Within r2SCAN on HSE06 geometries, H in an interstitial position (H_i) in m-zirconium oxide (charge 0, spin 1/2, about C1 symmetry, nucleus: O with 4 Zr at 2.15 to 2.24 Å, 2.2 Å from the atom with the most spin) (remark: this charge is never the stable one) is found to have a CQ(¹⁷O) of -0.73 MHz and a Voronoi spin population of the atom of 0.033 electrons.